DFT results

We ran BEEF-vdW on rev-vdW-DF2 geometries on an ordered monolayer of the phosphonic acid C11H25O4P (R-PO(OH)2 → RPO3H* + ½ H2, R = 11-hydroxyundecyl) on clean Co(0001) (3.81 molecules per square nanometre, with 1 in the computational cell) (remark: not checked against measurements; uncertain by about 0.2 μB) and found that its m_spin(coated FM slab) − m_spin(uncoated FM slab) is 0.1 μB per molecule.